Calculated properties

MACE-MPA-0 (machine-learned potential) gives Cu5RhPt2 (P3m1) a formation energy from the elements of -0.01 eV/atom.

hybrid DFT (HSE06) predicts that Ag7Au (C2/m) (fixed Ag7Cu cell) has an electronic DOS in a window of about ±0.2 eV centered on the Fermi energy of 0.205 states/eV per atom.